rev-vdW-DF2 predicts that trigonal SnTaHfSe6 (P3m1) has an E_form of -0.79 eV atom⁻¹.